{"formula": "Mg₂Ga₂(CN₂)₅", "sg": "No. 2", "xc": "r2SCANh", "formation energy per atom [eV/atom]": -0.29}
{"formula": "MgFeV₄O₁₂", "sg": "No. 15", "xc": "r2SCAN+U", "formation energy per atom [eV/atom]": -2.36}
{"formula": "BaMg₂Bi₂", "sg": "No. 164", "xc": "r²SCAN", "formation energy per atom [eV/atom]": -0.80}
{"formula": "ZrCoAs", "sg": "No. 216", "xc": "r²SCAN", "formation energy per atom [eV/atom]": -0.89}
{"formula": "Mg2HgZn2Se5", "sg": "I-4m2", "xc": "r2SCAN+rVV10", "formation energy per atom [eV/atom]": -0.94}
{"formula": "zinc-blende ruthenium carbide", "case": "treated as non-magnetic", "xc": "r2SCAN+rVV10", "formation energy per atom [eV/atom]": 0.38}
{"formula": "Ti2AlO", "sg": "P63/mmc", "xc": "r2SCAN+rVV10", "formation energy per atom [eV/atom]": -1.64}
{"formula": "TiV₃O", "sg": "No. 123", "xc": "GGA-PBEsol", "formation energy per atom [eV/atom]": -1.09}
{"formula": "Ti₂NbAg₄Au₂In", "sg": "No. 123", "xc": "r²SCAN", "formation energy per atom [eV/atom]": -0.15}
{"formula": "Ag₅CuO₈", "sg": "No. 2", "xc": "r2SCAN+U", "formation energy per atom [eV/atom]": -0.25}
{"formula": "KNa₃Li(CN₂)₂(N₃)", "sg": "No. 12", "xc": "r²SCAN", "formation energy per atom [eV/atom]": -0.47}
{"formula": "LiTiOF₃", "sg": "No. 4", "xc": "r2SCANh", "formation energy per atom [eV/atom]": -3.50}
{"formula": "Na₂BaO", "sg": "No. 139", "xc": "r²SCAN", "formation energy per atom [eV/atom]": -1.35}
{"formula": "V2Co3Sn2", "sg": "P-4m2", "xc": "r²SCAN", "formation energy per atom [eV/atom]": -0.03}
{"formula": "BiSn₂O₆", "sg": "No. 136", "xc": "r2SCAN+rVV10", "formation energy per atom [eV/atom]": -1.61}
{"formula": "Nb4CN2", "sg": "C2/m", "xc": "r²SCAN", "formation energy per atom [eV/atom]": -0.92}